| Crystal | Symmetry | Functional | Result |
|---|---|---|---|
| Sr2Cu2TeO6Br2 | P2_1/c, #14 | r2SCAN meta-GGA | second-order elastic constant C46 -2.2 GPa |
| Sr2As6O11 | P1, #1 | r2SCAN meta-GGA | second-order elastic constant C44 14.3 GPa; second-order elastic constant C55 16.4 GPa; second-order elastic constant C66 31.2 GPa; second-order elastic constant C14 -4.7 GPa; second-order elastic constant C15 -10.6 GPa; second-order elastic constant C16 -0.5 GPa |
| Ca3Ni2Zn9 | Immm, #71 | r2SCAN meta-GGA | second-order elastic constant C44 13.5 GPa; second-order elastic constant C55 40.2 GPa; second-order elastic constant C66 42.2 GPa |
| Zr6In2S | Fm-3m, #225 | r2SCAN meta-GGA | second-order elastic constant C11 142 GPa; second-order elastic constant C12 85.9 GPa; second-order elastic constant C44 51.2 GPa |